Relaxed structures from a DFT study of interstitial H in amorphous Al-Sn-Zn oxide (Al:Sn:Zn = 1:2:4)

They can include metastable forms and reference structures, such as a clean host or a free molecule. Learned potentials proposed many of the starting structures, and made any amorphous part.

A periodic cell (Al10HO95Sn20Zn40, charge +1), relaxed in HSE06:
166
Lattice="12.7325 0 0 0 12.7325 0 0 0 12.7325" pbc="T T T"
Zn 9.446 3.2 0.023
Zn 10.773 5.673 0.004
H 0.503 1.313 0.142
O 9.137 6.912 0.079
Sn 5.945 8.308 0.075
Sn 9.138 8.895 0.133
O 11.559 11.615 0.174
Zn 5.611 1.04 0.303
O 7.909 4.316 0.294
O 7.637 1.206 0.73
Zn 0.604 10.995 0.705
O 5.08 2.868 0.84
Zn 1.677 5.477 0.812
O 12.147 6.853 0.756
O 4.438 9.402 0.761
O 0.63 1.638 1.048
O 10.397 1.83 1.028
Zn 4.879 11.219 0.957
Zn 2.686 1.416 1.189
O 6.117 6.776 1.234
O 7.453 9.247 1.228
Zn 7.865 5.968 1.317
Zn 2.707 8.703 1.305
O 0.505 9.07 1.332
O 4.158 0.188 1.471
Zn 6.972 3.139 1.481
O 8.696 11.63 1.542
Sn 12.001 3.228 1.569
O 10.439 4.515 1.641
Zn 4.795 5.45 1.586
O 10.269 9.181 1.801
Zn 10.615 11.074 1.842
Sn 9.009 0.839 2.218
O 0.642 4.543 2.187
O 1.229 11.769 2.292
O 3.079 5.822 2.39
Al 7.554 10.549 2.427
O 2.887 2.796 2.53
Sn 11.887 8.14 2.459
O 6.05 11.299 2.553
O 5.995 4.4 2.811
O 8.274 2.613 2.964
O 10.783 12.611 2.953
Zn 0.003 0.403 3.063
Zn 4.702 2.88 3.075
O 2.446 8.963 3.191
O 12.012 2.266 3.288
O 8.22 6.134 3.348
Zn 10.043 5.231 3.354
Zn 4.78 12.503 3.354
Sn 2.183 4.342 3.544
O 10.794 7.044 3.609
Zn 9.045 7.913 3.929
O 12.349 9.483 3.942
O 8.28 9.801 3.858
Sn 1.468 10.616 3.965
O 8.426 0.26 4.109
O 5.54 1.437 4.053
Al 6.881 5.228 4.086
Zn 2.847 7.305 4.075
O 3.519 11.347 4.281
Sn 7.351 1.919 4.598
O 1.627 5.931 4.637
O 0.368 12.145 4.749
Zn 10.322 0.049 4.848
O 1.331 3.002 4.939
O 3.836 3.843 4.881
O 10.418 4.263 4.956
O 5.795 6.179 5.021
Sn 12.048 3.124 5.054
O 7.155 3.889 5.305
Zn 11.283 9.725 5.535
O 3.89 8.038 5.619
Sn 3.976 10.02 5.654
O 11.401 1.428 5.848
O 9.509 8.59 5.819
Sn 8.179 10.294 5.779
O 6.137 9.461 5.858
O 1.953 10.002 5.871
O 9.963 11.305 6.087
Zn 5.307 4.406 6.174
Sn 2.915 2.744 6.274
Zn 0.468 0.206 6.442
O 8.001 1.653 6.434
Zn 1.171 5.783 6.442
Sn 5.602 7.44 6.536
O 12.438 4.332 6.633
Zn 10.615 5.035 6.744
O 2.281 0.956 6.782
O 7.091 11.703 6.767
Zn 8.098 3.484 7.126
O 4.738 2.596 7.166
O 7.46 6.713 7.226
Zn 0.88 9.214 7.248
O 12.016 10.27 7.224
O 4.469 11.038 7.289
O 2.264 4.292 7.411
Al 7.86 0.319 7.551
Zn 10.57 1.708 7.569
O 4.951 5.774 7.621
O 0.949 7.236 7.626
Sn 9.026 7.826 7.674
O 7.971 9.56 7.702
Al 6.145 10.277 7.705
O 10.569 6.59 7.791
Zn 3.471 12.564 7.804
O 9.906 3.505 7.896
Al 10.806 11.493 7.856
O 12.061 0.217 8.117
O 5.365 8.648 8.148
O 9.513 0.198 8.163
Zn 0.564 3.682 8.204
O 6.855 3.784 8.519
Zn 3.517 5.028 8.72
Zn 6.598 5.708 8.745
O 7.133 0.986 9.001
Sn 5.59 2.343 9.049
O 1.976 9.194 9.059
Al 1.524 7.482 9.233
O 10.134 10.602 9.237
O 1.962 12.486 9.32
O 4.567 0.541 9.392
O 1.108 2.2 9.352
O 6.4 10.793 9.444
Al 0.284 0.457 9.617
Zn 11.389 6.543 9.568
O 9.048 7.988 9.645
O 12.233 4.404 9.665
O 3.842 3.381 9.758
Zn 10.189 4.085 9.773
Zn 4.595 9.039 9.805
Zn 8.203 9.858 9.83
O 2.787 6.449 9.866
Zn 8.81 1.179 10.005
Zn 2.869 1.461 10.04
Sn 1.889 10.737 10.261
O 12.656 11.501 10.318
Al 5.306 11.869 10.325
O 0.182 7.414 10.376
O 7.269 5.75 10.482
O 3.892 10.768 10.479
O 9.1 2.903 10.824
O 10.081 5.773 10.793
Al 8.544 6.829 10.938
O 5.905 2.669 11.054
Sn 0.431 3.276 11.052
Zn 7.358 3.958 11.132
Sn 10.82 10.943 11.052
O 9.713 0.037 11.239
O 12.52 1.323 11.172
O 4.674 7.845 11.287
Al 3.426 6.642 11.501
O 7.48 8.3 11.538
O 8.89 10.473 11.696
Sn 4.085 3.398 11.848
O 11.108 9.052 11.829
O 3.08 1.668 11.94
O 5.999 12.141 11.938
O 1.923 4.18 11.968
O 1.433 9.909 11.975
Sn 0.223 8.2 12.213
O 4.253 5.316 12.307
Zn 11.113 0.759 12.354
O 11.775 3.793 12.373
Zn 8.004 12.199 12.369
O 2.132 7.237 12.623

A periodic cell (Al10HO95Sn20Zn40, charge -1), relaxed in r2SCAN:
166
Lattice="12.7325 0 0 0 12.7325 0 0 0 12.7325" pbc="T T T"
O 12.293 6.412 0.147
Sn 9.085 8.957 0.133
Zn 5.247 0.871 0.209
O 8.11 4.275 0.187
O 11.57 11.492 0.29
Zn 1.213 5.425 0.476
O 7.893 1.346 0.63
O 5.206 2.732 0.81
Zn 0.558 10.792 0.849
O 4.319 9.296 0.851
O 10.492 1.808 1.038
O 6.188 6.8 1.067
O 7.304 9.385 1.144
Zn 2.429 1.319 1.171
O 0.475 1.535 1.176
Zn 7.921 5.914 1.237
Zn 7.079 3.118 1.346
Zn 2.535 8.577 1.285
O 0.292 8.881 1.349
Zn 4.455 11.035 1.434
O 3.971 0.125 1.566
Sn 11.974 3.233 1.597
Zn 4.838 5.572 1.556
O 8.66 11.707 1.562
O 10.554 4.649 1.729
O 10.036 9.113 1.865
Zn 10.584 10.91 1.985
Sn 9.133 0.863 2.233
O 0.74 4.529 2.175
O 1.311 11.725 2.274
O 2.989 2.752 2.417
Al 7.468 10.659 2.366
O 3.292 5.919 2.63
O 6.053 4.453 2.703
O 5.952 11.363 2.654
Zn 0.06 0.494 2.917
O 8.319 2.661 2.92
Zn 4.835 2.874 2.862
O 10.868 12.534 2.942
Sn 12.56 7.795 3.076
O 8.223 6.223 3.214
O 2.433 9.008 3.2
O 11.834 2.305 3.36
Sn 2.316 4.297 3.437
Zn 10.098 5.433 3.38
Zn 4.79 12.68 3.446
Zn 9.162 8.206 3.519
O 10.762 7.218 3.776
O 8.213 9.958 3.806
Al 6.907 5.327 3.986
Zn 3.179 7.343 3.97
Sn 1.48 10.728 4.025
O 5.608 1.554 4.072
O 12.41 9.632 4.062
O 8.568 0.353 4.172
H 1.01 6.362 4.23
O 3.549 11.428 4.282
Sn 7.456 2.016 4.588
O 1.743 5.905 4.739
O 0.413 12.342 4.699
Zn 10.536 0.074 4.841
O 3.876 3.874 4.839
O 1.369 3.047 4.876
O 5.787 6.258 4.946
O 10.448 4.4 4.984
Sn 12.067 3.22 5.059
O 7.182 4.006 5.249
O 3.882 8.104 5.619
Zn 11.239 9.661 5.571
Sn 4.022 10.103 5.668
Sn 8.211 10.41 5.732
O 9.459 8.716 5.757
O 11.461 1.525 5.939
O 6.138 9.532 5.854
O 1.997 10.168 5.959
Zn 5.332 4.449 6.127
O 10.041 11.376 6.101
Sn 2.97 2.741 6.225
Zn 0.484 0.297 6.44
O 8.087 1.802 6.462
Sn 5.62 7.492 6.508
Zn 1.244 5.743 6.59
O 2.334 0.954 6.745
O 12.491 4.394 6.669
Zn 10.685 5.218 6.729
O 7.118 11.807 6.726
O 4.797 2.641 7.121
Zn 8.082 3.72 7.07
O 7.457 6.741 7.214
Zn 0.905 9.231 7.21
O 11.96 10.1 7.299
O 4.515 11.084 7.326
Zn 10.332 1.902 7.426
O 2.304 4.259 7.416
Al 7.893 0.412 7.533
O 4.909 5.822 7.574
O 1.117 7.316 7.578
Sn 9.015 7.917 7.585
O 10.652 6.802 7.716
O 7.979 9.65 7.693
Al 6.189 10.327 7.722
O 9.874 3.722 7.814
Zn 3.451 12.56 7.845
Al 10.863 11.486 7.853
O 12.167 0.048 8.07
O 9.568 0.292 8.141
Zn 0.594 3.567 8.197
O 5.409 8.677 8.158
O 6.828 3.888 8.469
Zn 3.535 5.009 8.742
Zn 6.52 5.79 8.752
O 7.183 1.047 8.991
Sn 5.631 2.383 9.035
Al 1.548 7.496 9.243
O 2.241 9.144 9.163
O 1.195 2.08 9.289
O 10.115 10.717 9.273
O 2.028 12.388 9.329
O 4.6 0.57 9.37
O 6.466 10.887 9.415
Al 0.338 0.343 9.566
O 12.265 4.225 9.648
Zn 11.096 7.07 9.64
O 9.14 8.028 9.601
Zn 10.287 4.154 9.715
Zn 4.386 9.025 9.7
O 3.832 3.363 9.755
O 2.724 6.368 9.91
Zn 8.214 9.943 9.858
Zn 8.956 1.096 9.972
Zn 2.903 1.426 10.061
O 0.107 7.643 10.222
Al 5.362 11.911 10.321
Sn 1.948 10.69 10.388
O 12.712 11.399 10.351
O 7.185 5.846 10.479
O 9.1 2.915 10.616
O 3.968 10.792 10.566
O 10.017 5.81 10.684
Al 8.5 6.894 10.908
O 5.956 2.795 11.01
Sn 0.403 3.106 11.05
Zn 7.447 4.034 11.046
O 12.53 1.19 11.065
Sn 10.813 11.05 11.114
O 4.611 7.863 11.232
O 9.877 0.165 11.358
O 7.455 8.413 11.427
Al 3.417 6.614 11.532
O 8.862 10.58 11.704
O 11.004 9.057 11.782
O 6.112 12.313 11.85
Sn 4.124 3.374 11.862
O 3.286 1.524 11.97
O 1.94 3.993 11.96
O 1.457 9.805 12.081
Sn 0.082 8.156 12.193
O 4.262 5.29 12.338
Zn 8.053 12.34 12.35
O 11.765 3.681 12.36
Zn 9.317 2.698 12.52
Zn 10.618 5.5 12.643
O 2.138 7.163 12.641
Zn 11.696 0.679 12.708
O 9.086 6.956 12.713
Sn 5.897 8.391 12.719

A periodic cell (Al10HO95Sn20Zn40, charge -1), relaxed in HSE06:
166
Lattice="12.7325 0 0 0 12.7325 0 0 0 12.7325" pbc="T T T"
O 12.305 6.42 0.12
Sn 9.07 8.959 0.117
Zn 5.204 0.879 0.184
O 8.111 4.273 0.196
O 11.567 11.5 0.276
Zn 1.214 5.429 0.474
O 7.903 1.343 0.627
O 5.195 2.749 0.794
O 4.328 9.297 0.823
Zn 0.549 10.788 0.847
O 10.494 1.811 1.053
O 6.18 6.799 1.065
O 7.298 9.386 1.136
Zn 2.434 1.328 1.185
O 0.476 1.535 1.189
Zn 7.917 5.917 1.238
Zn 7.072 3.11 1.34
Zn 2.541 8.581 1.269
O 0.275 8.88 1.339
Zn 4.487 11.026 1.434
O 3.975 0.115 1.56
Sn 11.983 3.231 1.609
Zn 4.837 5.563 1.556
O 8.646 11.714 1.567
O 10.579 4.65 1.739
O 9.996 9.143 1.844
Zn 10.566 10.934 1.957
Sn 9.127 0.867 2.225
O 0.757 4.516 2.171
O 1.304 11.707 2.278
O 2.988 2.748 2.443
Al 7.479 10.645 2.376
O 3.296 5.897 2.642
O 6.056 4.449 2.707
O 5.965 11.345 2.66
Zn 0.055 0.482 2.936
O 8.307 2.648 2.913
Zn 4.833 2.877 2.862
O 10.854 12.543 2.948
Sn 12.575 7.81 3.082
O 8.226 6.21 3.214
O 2.437 9.012 3.179
O 11.859 2.319 3.366
Sn 2.315 4.293 3.444
Zn 10.114 5.449 3.386
Zn 4.796 12.664 3.441
Zn 9.159 8.21 3.49
O 10.766 7.248 3.74
O 8.21 9.951 3.828
Al 6.919 5.309 3.992
Zn 3.156 7.346 3.96
Sn 1.498 10.719 4.021
O 8.551 0.362 4.145
O 5.607 1.547 4.056
O 12.434 9.631 4.077
H 1.006 6.345 4.224
O 3.567 11.396 4.277
Sn 7.441 2.011 4.57
O 1.73 5.899 4.735
O 0.462 12.331 4.701
Zn 10.475 0.093 4.842
O 1.367 3.07 4.888
O 3.866 3.876 4.853
O 10.488 4.418 4.987
O 5.821 6.242 4.968
Sn 12.071 3.219 5.066
O 7.196 3.983 5.244
O 3.915 8.102 5.588
Zn 11.253 9.698 5.582
Sn 4.036 10.089 5.665
O 9.482 8.729 5.799
Sn 8.214 10.385 5.753
O 11.468 1.519 5.914
O 6.147 9.519 5.857
O 2.023 10.138 5.938
Zn 5.352 4.444 6.131
O 10.025 11.381 6.107
Sn 2.963 2.764 6.235
Zn 0.483 0.308 6.431
O 8.044 1.759 6.43
Sn 5.624 7.488 6.507
Zn 1.23 5.749 6.588
O 12.5 4.37 6.683
O 7.125 11.781 6.728
O 2.326 0.988 6.755
Zn 10.693 5.174 6.766
O 4.775 2.642 7.132
Zn 8.118 3.621 7.086
O 7.454 6.767 7.22
Zn 0.928 9.255 7.229
O 12.005 10.183 7.289
O 4.517 11.097 7.298
O 2.305 4.272 7.423
Al 7.884 0.4 7.522
Zn 10.482 1.826 7.518
O 4.92 5.829 7.575
O 1.101 7.321 7.585
Sn 9.013 7.913 7.598
O 10.622 6.776 7.729
O 7.968 9.633 7.709
Al 6.178 10.321 7.713
O 9.912 3.643 7.83
Zn 3.451 12.571 7.831
Al 10.855 11.503 7.862
O 12.122 0.135 8.087
O 9.543 0.276 8.149
O 5.372 8.686 8.133
Zn 0.617 3.586 8.227
O 6.823 3.873 8.432
Zn 3.542 5.029 8.74
Zn 6.553 5.773 8.731
O 7.164 1.049 8.97
Sn 5.624 2.389 9.026
O 2.204 9.162 9.15
Al 1.534 7.506 9.246
O 1.199 2.087 9.319
O 10.128 10.708 9.272
O 2.01 12.39 9.32
O 4.591 0.579 9.362
O 6.441 10.876 9.41
Al 0.333 0.363 9.58
Zn 11.089 7.064 9.646
O 9.138 8.023 9.606
Zn 10.288 4.141 9.734
O 12.266 4.209 9.672
Zn 4.391 9.036 9.704
O 3.84 3.376 9.753
Zn 8.212 9.943 9.847
O 2.722 6.391 9.906
Zn 8.924 1.095 9.973
Zn 2.906 1.428 10.063
O 0.1 7.651 10.228
O 12.697 11.419 10.343
Al 5.345 11.912 10.307
Sn 1.924 10.697 10.372
O 7.202 5.839 10.466
O 3.939 10.804 10.548
O 9.094 2.907 10.627
O 10.017 5.804 10.692
Al 8.505 6.887 10.912
O 5.948 2.811 10.99
O 12.528 1.203 11.075
Sn 0.406 3.106 11.069
Zn 7.45 4.036 11.063
Sn 10.803 11.057 11.112
O 4.618 7.865 11.231
O 9.856 0.151 11.346
O 7.451 8.401 11.438
Al 3.415 6.627 11.528
O 8.856 10.571 11.694
Sn 4.126 3.387 11.844
O 11.002 9.074 11.786
O 6.094 12.323 11.83
O 3.293 1.546 11.969
O 1.942 3.99 11.951
O 1.431 9.814 12.056
Sn 0.069 8.168 12.19
O 4.252 5.294 12.326
O 11.783 3.674 12.381
Zn 8.035 12.331 12.357
Zn 9.316 2.691 12.53
O 2.141 7.172 12.635
Zn 11.705 0.688 12.723
Zn 10.63 5.508 12.659
O 9.088 6.964 12.713
Sn 5.899 8.38 12.72

A periodic cell (Al10HO95Sn20Zn40, charge -1), relaxed in r2SCAN:
166
Lattice="12.7325 0 0 0 12.7325 0 0 0 12.7325" pbc="T T T"
Sn 5.931 8.32 0
O 9.12 6.934 0.065
O 7.968 4.274 0.22
Sn 9.192 8.914 0.157
Zn 5.587 1.07 0.277
O 11.693 11.512 0.285
Zn 1.682 5.294 0.707
O 7.595 1.232 0.801
O 5.067 2.918 0.845
O 12.09 6.919 0.772
O 4.452 9.433 0.769
Zn 0.753 10.867 0.825
Zn 4.891 11.258 0.91
O 10.371 1.839 0.987
Zn 2.475 1.3 1.131
O 0.407 1.57 1.084
O 6.161 6.726 1.089
O 7.459 9.254 1.211
Zn 7.909 5.912 1.28
O 4.129 0.198 1.417
Zn 4.913 5.324 1.369
Zn 7.053 3.134 1.476
O 0.852 8.904 1.507
Sn 11.95 3.229 1.57
O 10.433 4.596 1.646
O 8.707 11.657 1.561
O 10.333 9.168 1.849
Zn 3.021 8.713 1.873
Zn 10.628 11.064 1.913
O 3.155 5.159 1.982
O 0.598 4.536 2.205
Sn 9.056 0.877 2.251
O 1.279 11.837 2.332
Al 7.52 10.586 2.388
Sn 11.996 8.142 2.501
H 3.76 7.37 2.591
O 5.996 11.299 2.581
O 2.808 2.416 2.693
O 6.076 4.403 2.77
Zn 0.033 0.596 2.88
Zn 4.688 2.837 2.911
O 10.836 12.645 2.916
O 8.368 2.68 2.995
O 8.233 6.208 3.309
Zn 4.735 12.594 3.318
O 11.806 2.358 3.361
Zn 10.069 5.283 3.361
Sn 2.21 4.196 3.452
O 10.86 7.089 3.675
O 2.671 9.368 3.711
Zn 9.073 7.983 3.84
O 8.306 9.872 3.801
O 5.637 1.492 3.966
Al 6.875 5.307 4.045
O 12.37 9.581 3.971
Zn 3.135 7.333 4.139
Sn 1.392 10.889 4.125
O 8.534 0.318 4.185
O 1.869 5.935 4.514
O 3.479 11.758 4.512
Sn 7.416 1.983 4.62
O 0.172 12.377 4.734
Zn 10.571 0.061 4.848
O 3.888 3.803 4.809
O 1.31 3.017 4.957
O 10.382 4.406 5.022
O 5.751 6.279 4.953
Sn 12.025 3.248 5.087
O 7.155 3.992 5.306
Zn 11.252 9.632 5.545
Sn 3.868 10.111 5.567
O 9.463 8.623 5.738
Sn 8.198 10.384 5.726
O 3.833 8.117 5.82
O 6.2 9.482 5.854
O 11.412 1.567 5.967
Zn 5.287 4.436 6.114
O 1.881 10.375 6.098
O 10.028 11.339 6.085
Sn 2.975 2.706 6.216
Zn 1.319 5.808 6.323
Zn 0.48 0.35 6.463
O 8.053 1.776 6.503
Sn 5.631 7.5 6.538
O 12.498 4.494 6.623
O 2.315 0.947 6.777
Zn 10.686 5.227 6.771
O 7.116 11.777 6.755
O 4.815 2.603 7.112
Zn 8.039 3.703 7.116
O 7.488 6.704 7.219
Zn 0.879 9.209 7.218
O 2.319 4.279 7.341
O 11.88 10.013 7.307
O 4.493 10.97 7.295
Zn 10.277 1.907 7.449
O 1.058 7.273 7.516
Al 7.89 0.376 7.578
O 4.967 5.784 7.577
Sn 9.019 7.895 7.626
O 8.047 9.648 7.7
Al 6.181 10.297 7.705
O 9.848 3.738 7.849
O 10.658 6.804 7.77
Zn 3.449 12.47 7.767
Al 10.844 11.454 7.854
O 12.148 0.007 8.048
O 9.569 0.271 8.172
Zn 0.621 3.69 8.169
O 5.518 8.629 8.226
O 6.845 3.822 8.589
Zn 3.556 4.96 8.682
Zn 6.544 5.754 8.77
Sn 5.62 2.308 9.039
O 7.204 1.003 9.057
O 2.167 9.119 9.124
Al 1.524 7.441 9.176
O 4.6 0.502 9.347
O 1.157 2.117 9.258
O 10.133 10.704 9.311
O 2 12.407 9.267
O 6.484 10.869 9.417
Al 0.302 0.387 9.531
O 12.264 4.278 9.63
O 3.848 3.304 9.695
Zn 10.281 4.201 9.739
Zn 11.126 7.116 9.675
O 9.17 8.018 9.651
Zn 4.399 8.999 9.689
O 2.78 6.377 9.769
Zn 8.237 9.938 9.863
Zn 8.986 1.127 10.04
Zn 2.88 1.397 9.985
O 0.163 7.518 10.305
Sn 1.933 10.703 10.301
O 12.719 11.452 10.346
Al 5.356 11.868 10.326
O 7.276 5.782 10.476
O 3.946 10.766 10.509
O 9.122 2.948 10.686
O 10.11 5.847 10.788
Al 8.536 6.865 10.948
O 12.368 1.267 10.974
Sn 0.384 3.132 11.021
O 5.909 2.619 11.072
Zn 7.354 3.945 11.051
Sn 10.875 11.011 11.137
O 4.61 7.866 11.239
O 9.829 0.103 11.423
Al 3.427 6.582 11.406
O 7.488 8.36 11.464
O 8.931 10.505 11.739
Sn 4.04 3.326 11.809
O 3.13 1.523 11.905
O 1.937 3.989 11.919
O 11.169 9.048 11.852
O 6.054 12.152 11.945
O 1.476 9.869 12.025
O 4.36 5.258 12.058
Sn 0.358 8.139 12.244
O 11.764 3.817 12.347
Zn 8.076 12.284 12.384
O 2.051 6.984 12.456
Zn 9.488 3.112 12.589
Zn 11.605 0.714 12.652
Zn 10.777 5.673 12.718

A periodic cell (Al10HO95Sn20Zn40, charge -1), relaxed in HSE06:
166
Lattice="12.7325 0 0 0 12.7325 0 0 0 12.7325" pbc="T T T"
Sn 5.947 8.306 0.033
O 9.123 6.944 0.066
Sn 9.192 8.916 0.144
O 7.982 4.269 0.229
Zn 5.567 1.087 0.269
O 11.686 11.523 0.271
Zn 1.712 5.282 0.701
O 7.582 1.224 0.813
O 5.064 2.95 0.832
O 12.078 6.944 0.765
O 4.484 9.441 0.767
Zn 0.741 10.866 0.808
Zn 4.937 11.27 0.894
O 10.366 1.837 0.998
Zn 2.492 1.317 1.135
O 0.405 1.575 1.083
O 6.162 6.711 1.1
O 7.477 9.246 1.219
Zn 7.917 5.912 1.285
O 4.142 0.198 1.422
Zn 4.916 5.295 1.368
Zn 7.056 3.13 1.476
O 0.819 8.917 1.486
Sn 11.959 3.226 1.573
O 10.455 4.593 1.649
O 8.699 11.663 1.563
O 10.327 9.192 1.818
Zn 3.06 8.737 1.882
Zn 10.619 11.088 1.891
O 3.158 5.176 2.007
Sn 9.046 0.88 2.247
O 0.613 4.522 2.191
O 1.261 11.822 2.329
Al 7.536 10.577 2.4
Sn 11.97 8.173 2.472
H 3.781 7.373 2.589
O 6.012 11.283 2.579
O 2.812 2.437 2.694
O 6.08 4.389 2.782
Zn 0.026 0.59 2.881
Zn 4.688 2.84 2.93
O 10.821 12.658 2.914
O 8.363 2.67 2.996
O 8.238 6.193 3.317
Zn 4.75 12.574 3.32
O 11.834 2.37 3.361
Zn 10.093 5.299 3.359
Sn 2.206 4.2 3.454
O 10.855 7.12 3.648
O 2.626 9.349 3.703
O 8.314 9.872 3.819
Zn 9.058 7.973 3.86
O 5.64 1.484 3.97
O 12.349 9.586 3.953
Al 6.885 5.289 4.051
Zn 3.114 7.329 4.133
Sn 1.364 10.87 4.104
O 8.524 0.327 4.167
O 1.867 5.921 4.522
O 3.468 11.716 4.482
Sn 7.411 1.976 4.609
O 0.178 12.362 4.73
Zn 10.543 0.063 4.842
O 3.88 3.8 4.821
O 1.315 3.034 4.961
O 10.431 4.421 5.013
O 5.784 6.267 4.973
Sn 12.037 3.24 5.089
O 7.158 3.97 5.304
Zn 11.244 9.638 5.543
Sn 3.817 10.109 5.571
Sn 8.204 10.359 5.747
O 3.876 8.135 5.782
O 9.457 8.616 5.76
O 6.259 9.455 5.875
O 11.414 1.565 5.951
Zn 5.288 4.444 6.114
O 1.853 10.356 6.074
O 10.011 11.341 6.087
Sn 2.972 2.719 6.224
Zn 1.305 5.796 6.33
Zn 0.489 0.335 6.456
O 8.044 1.753 6.483
Sn 5.649 7.506 6.534
O 12.503 4.461 6.636
O 2.322 0.96 6.767
Zn 10.702 5.21 6.787
O 7.127 11.758 6.758
O 4.798 2.603 7.123
Zn 8.037 3.662 7.118
O 7.489 6.722 7.234
Zn 0.869 9.223 7.262
O 11.87 10.028 7.299
O 4.496 10.978 7.254
Zn 10.294 1.894 7.44
O 2.321 4.275 7.352
O 1.05 7.26 7.524
Al 7.887 0.369 7.571
O 4.971 5.8 7.573
Sn 9.017 7.895 7.644
O 8.066 9.647 7.731
Al 6.178 10.292 7.685
O 9.845 3.721 7.846
O 10.636 6.795 7.78
Zn 3.461 12.484 7.767
Al 10.845 11.458 7.854
O 12.145 0.019 8.049
O 9.56 0.278 8.175
Zn 0.631 3.686 8.189
O 5.502 8.636 8.207
O 6.83 3.818 8.571
Zn 3.557 4.984 8.681
Zn 6.56 5.749 8.76
O 7.188 1.004 9.037
Sn 5.613 2.314 9.035
O 2.065 9.151 9.084
Al 1.51 7.45 9.179
O 4.595 0.51 9.344
O 1.161 2.113 9.282
O 10.144 10.718 9.316
O 1.996 12.406 9.275
O 6.451 10.849 9.412
Al 0.3 0.388 9.537
O 12.26 4.257 9.643
O 3.855 3.318 9.695
Zn 10.275 4.195 9.742
Zn 11.118 7.111 9.685
O 9.165 8.014 9.663
O 2.788 6.412 9.77
Zn 4.521 9.025 9.75
Zn 8.25 9.949 9.848
Zn 8.979 1.125 10.033
Zn 2.878 1.396 10.001
O 0.159 7.503 10.319
Sn 1.917 10.699 10.285
Al 5.341 11.873 10.316
O 12.715 11.465 10.353
O 7.282 5.779 10.474
O 3.929 10.767 10.491
O 9.12 2.942 10.689
O 10.104 5.841 10.796
O 12.361 1.273 10.972
Sn 0.374 3.126 11.03
Al 8.534 6.861 10.957
O 5.904 2.633 11.057
Zn 7.363 3.946 11.063
Sn 10.872 11.018 11.137
O 4.624 7.866 11.273
O 9.811 0.091 11.418
Al 3.419 6.602 11.41
O 7.48 8.348 11.486
O 8.93 10.496 11.73
Sn 4.045 3.337 11.792
O 11.173 9.065 11.846
O 3.168 1.534 11.912
O 1.929 3.964 11.912
O 6.041 12.156 11.931
O 1.47 9.867 12.003
O 4.328 5.263 12.058
Sn 0.355 8.146 12.242
O 11.759 3.8 12.353
Zn 8.07 12.28 12.393
O 2.039 6.988 12.451
Zn 9.508 3.118 12.588
Zn 11.602 0.724 12.653
Zn 10.785 5.68 12.726
